Calculated properties

## Ti6IrBi in Pm-3
PET-OMat-S (machine-learned potential) results
longitudinal speed of sound in a polycrystal: 4.841 km/s
transverse speed of sound in a polycrystal: 2.365 km/s
elastic Debye temperature: 307.0 K

## cubic Sr$_{3}$GeO in Pm-3m, No. 221, lattice fixed to that of Ca$_{3}$GeO
SOGGA results
remark: without LO-TO splitting
top optical phonon: 417 cm⁻¹

## tetragonal ordered In$_{0.25}$Ga$_{0.5}$Al$_{0.25}$Sb in P-42m, No. 111, ε$_{biax}$ = -1% in the (001) plane
SevenNet-l3i5 (machine-learned potential) results
energy relative to the unstrained cell: 0.989 meV/atom
mean in-plane stress, positive in tension: -0.499 GPa

## tetragonal SrCuCl$_{4}$ in I4/mcm, No. 140
PBEsol+SOC results
remark: not the ground state
largest spin moment on one atom: 0.487 μB
largest orbital moment on one atom, in size: 0.026 μB

## tetragonal Pd$_{2}$AgCu$_{3}$ in P4/mmm, No. 123
HSE results
computed band gap: 0.0 eV

## trigonal DyMn$_{2}$O$_{6}$ in P-31m, No. 162
HSE results
net moment: 0.0 μB per atom

## hexagonal Ni$_{6}$InSb in P-6m2, No. 187
r²SCAN results
lattice constant a: 5.246 Å
lattice constant c: 4.205 Å
density: 9.753 g/cm³
mean distance to the nearest neighbour: 2.538 Å

## rhombohedral MgSiO$_{3}$ in R32, No. 155, pressure: 8 GPa
evGW0@r2SCAN results
computed band gap: 9.2 eV
experiment: MgSiO3 (enstatite, Pbca) at ambient pressure: band gap = 8.8 eV (300 K, normal-incidence specular reflectance)

## trigonal AuAgF$_{6}$ in P312, No. 149
GGA-PBEsol results
volume: 15 Å³ per atom

## orthorhombic Cd$_{3}$SnSe$_{2}$Te$_{2}$ in Fmm2, No. 42
HSE results
energy of formation: -0.4 eV per atom

## cubic WRu$_{2}$Zn in Fm-3m, No. 225, pressure: 10 GPa
LAK results
density of states within about 0.2 eV of the Fermi level: 0.101 states/eV per atom

## rhombohedral Hf$_{2}$Mo$_{3}$Pt in R-3m, No. 166
MS-B86bl results
volume: 17 Å³ per atom